| crystal | space group | theory | remark | total magnetic moment per atom [μB/atom] | expt. |
|---|---|---|---|---|---|
| potassium hexafluorocobaltate(III) | Cmmm | r2SCAN+U | - | 0.0 | - |
| LiAsSeS | Cc | r2SCAN+D4 | - | 0.0 | - |
| LaRuAsO | P4/nmm | PBE | - | 0.0 | - |
| Ti2InB2 | P63/mmc | r2SCAN | - | 0.0 | - |
| CoAlF6 | Cmm2 | r2SCAN+U | - | 0.0 | - |
| RbMn2PO | I4mm | r2SCAN+rVV10 | - | 0.0 | - |
| Fe2Ga | I4/mcm | PBE | - | 1.6 | - |
| La2AuTl | P4/mmm | r2SCAN | - | 0.0 | - |
| MnRuI6 | P312 | r2SCAN+U+rVV10 | - | 0.4 | - |
| copper cobalt tin sulfide | I-42m | PBE | - | 0.0 | - |
| NaLiTiO3 | C2/m | HSE06 | - | 0.0 | - |
| TlC4F | P1 | r2SCAN+rVV10 | - | 0.0 | - |
| Ce2Al7Sb10 | P-4m2 | PBE | - | 0.0 | - |
| RbAuBr2 | I4/mcm | r2SCAN | - | 0.0 | - |
| sodium zinc antimonide | Pnma | PBE | - | 0.0 | - |
| GeTc2O6 | P42/mnm | r2SCAN | - | 0.0 | - |
| LuBeGa | P63/mmc | r2SCAN | - | 0.0 | - |
| lead diselenide | I4/mcm | r2SCAN | - | 0.0 | - |
| Mn3Ni5Be8 | I4/mmm | r2SCAN+rVV10 | - | 0.0 | - |
| Pr3InO | Pm-3m | PBE | 4f moments left out | 0.0 | - |
| VS2Br2 | C2/m | r2SCAN+rVV10 | - | 0.2 | - |
| CaFeAlTe4 | P3m1 | PBE | - | 0.0 | - |
| CsLi5S3 | Cmcm | r2SCAN | - | 0.0 | - |
| europium monoxide | Fm-3m | PBE | - | 3.5 | saturation moment per atom = 3.35 μB (NaCl type, 0 K) |